* YScO2 [R-3m], temperature: 1800: PET-MAD, by classical dynamics at 300 K linear thermal expansion at 300 K in dynamics under a universal potential 7.8 10⁻⁶/K
* Y2GaSi [Amm2], temperature: 1200: PET-OMat, by classical dynamics at 300 K linear thermal expansion at 300 K in dynamics under a universal potential 11.8 10⁻⁶/K
* LaZn$_{11}$ [I4$_{1}$/amd, no. 141], temperature: 1200: PET-MAD, by classical dynamics at 300 K linear thermal expansion at 300 K in dynamics under a universal potential 21.8 10⁻⁶/K
* HfMoC$_{2}$ [R3m, no. 160], temperature: 1600: PET-MAD, by classical dynamics at 300 K linear thermal expansion at 300 K in dynamics under a universal potential 5.6 10⁻⁶/K
* Ti$_{2}$In$_{2}$N [R$\bar{3}$m, no. 166], temperature: 1600: PET-MAD, by classical dynamics at 300 K linear thermal expansion at 300 K in dynamics under a universal potential 10.6 10⁻⁶/K
* Y$_{3}$Rh$_{2}$Si$_{3}$ [Cmcm, no. 63], temperature: 1200: PET-MAD, by classical dynamics at 300 K linear thermal expansion at 300 K in dynamics under a universal potential 10.5 10⁻⁶/K
* Ti$_{2}$CdC MAX phase, temperature: 1600: PET-MAD, by classical dynamics at 300 K linear thermal expansion at 300 K in dynamics under a universal potential 9.6 10⁻⁶/K
* hexagonal NdNi6Ge4 [P-6m2], temperature: 1600: PET-OMat, by classical dynamics at 300 K linear thermal expansion at 300 K in dynamics under a universal potential 13.6 10⁻⁶/K
* CaCuIn5 [P4/mmm], temperature: 1200: PET-MAD, by classical dynamics at 300 K linear thermal expansion at 300 K in dynamics under a universal potential 30.7 10⁻⁶/K
* CaNbB$_{4}$ [P6/mmm, no. 191], temperature: 1600: PET-MAD, by classical dynamics at 300 K linear thermal expansion at 300 K in dynamics under a universal potential 9.7 10⁻⁶/K
* BiIn4Te3 [I4/mmm], temperature: 1200: PET-MAD, by classical dynamics at 300 K linear thermal expansion at 300 K in dynamics under a universal potential 22.1 10⁻⁶/K
* Ir$_{2}$NbAl [P4/mmm, no. 123], temperature: 1600: PET-MAD, by classical dynamics at 300 K linear thermal expansion at 300 K in dynamics under a universal potential 7.7 10⁻⁶/K
* CeScSi [I4/mmm, no. 139], temperature: 1600: PET-OMat, by classical dynamics at 300 K linear thermal expansion at 300 K in dynamics under a universal potential 10.9 10⁻⁶/K
* Mg$_{3}$Pt$_{3}$Zn$_{2}$ [Immm, no. 71], temperature: 1600: PET-MAD, by classical dynamics at 300 K linear thermal expansion at 300 K in dynamics under a universal potential 18.9 10⁻⁶/K
* Sr$_{2}$PtN$_{2}$ [I4/mmm, no. 139], temperature: 1200: PET-OMat, by classical dynamics at 300 K linear thermal expansion at 300 K in dynamics under a universal potential 17.2 10⁻⁶/K
* HfTaN [P4/nmm, no. 129], temperature: 1600: PET-MAD, by classical dynamics at 300 K linear thermal expansion at 300 K in dynamics under a universal potential 7.2 10⁻⁶/K
* perovskite CaNbO$_{3}$, temperature: 1600: PET-MAD, by classical dynamics at 300 K linear thermal expansion at 300 K in dynamics under a universal potential 9.8 10⁻⁶/K